Simulation summary

| Formula | Space group | Method | Remark | net spin moment [μB/atom] |
|---|---|---|---|---|
| Ru3P4 | Pbam, No. 55 | r2SCAN+rVV10 | - | 0.00 |
| Ba2AgTaO5 | I4/mmm, No. 139 | r2SCAN meta-GGA | - | 0.00 |
| ordered NaCd0.5Zn0.5Br2 | I-42m, No. 121 | r2SCAN meta-GGA | - | 0.00 |
| Cu2MgIn2S5 | Cm, No. 8 | HSE06 hybrid DFT | - | 0.00 |
| Fe2PdSb6 | P2_1/c, No. 14 | r2SCAN meta-GGA | - | 0.00 |
| 1T'-WS2 | P2_1/m, No. 11 | r2SCAN+rVV10 | - | 0.00 |
| CuCo3O4 | P-4m2, No. 115 | r2SCAN+U | - | 0.00 |
| Sc2SnS4 | Pnma, No. 62 | r2SCAN meta-GGA | - | 0.00 |
| FeSnAs | Fmmm, No. 69 | r2SCAN+rVV10 | - | 0.00 |
| Zn3AlAs3 | I-4m2 | r2SCAN+rVV10 | - | 0.00 |
| MoAu3P2 | P2_1/m, No. 11 | r2SCAN+rVV10 | - | 0.00 |
| Sc3TiMnP5 | P4/nmm, No. 129 | r2SCAN+rVV10 | the magnetic order is undecided | 0.41 |
| Ca3Ga3As4 | P-3m1, No. 164 | r2SCAN meta-GGA | - | 0.00 |
| LiCuVF7 | C2/c, No. 15 | r2SCAN+U | the magnetic order is undecided | 0.10 |
| Hg2Zn3Te5 | I-42d | r2SCAN+rVV10 | - | 0.00 |
| Er4Mn3Rh13B4 | Amm2, No. 38 | r2SCAN meta-GGA | 4f moments left out | 0.00 |
| orthorhombic CuGeO3 | - | r2SCAN+U | - | 0.00 |
| PdAs2S4 | P-3m1, No. 164 | r2SCAN+rVV10 | - | 0.00 |
| Sr2CaSbN | P4/mmm, No. 123 | r2SCAN meta-GGA | - | 0.00 |
| Mo2CoNiPt3 | Pmmn, No. 59 | r2SCAN meta-GGA | the magnetic order is undecided | 0.37 |
| Cu2TaNiS4 | P-42m, No. 111 | r2SCAN+rVV10 | the magnetic order is undecided | 0.12 |
| ordered Hg0.2Zn0.8Se | C2, No. 5 | r2SCAN+rVV10 | - | 0.00 |
| Ti4Ru3Cu3 | Pm | r2SCAN meta-GGA | - | 0.01 |
| Pt3P4 | P1 | r2SCAN+rVV10 | - | 0.00 |
| ZrSn2O6 | P21/c | r2SCAN+rVV10 | - | 0.00 |
| CoTi2WN5 | C2/m, No. 12 | r2SCAN meta-GGA | the magnetic order is undecided | 0.07 |
| CoZn2Si | P4/nmm | r2SCAN meta-GGA | - | 0.00 |
| Sr3Sc2P4 | C2/c | r2SCAN meta-GGA | - | 0.00 |
| NiGe(BO3)2 | R-3 | r2SCAN+U | the magnetic order is undecided | 0.20 |
| Ti2PN | Pbcm, No. 57 | r2SCAN+rVV10 | - | 0.00 |
| V3Se4 | P6_3/m, No. 176 | r2SCAN meta-GGA | - | 0.00 |
| Sc2Ir2B | Pnma, No. 62 | r2SCAN meta-GGA | - | 0.00 |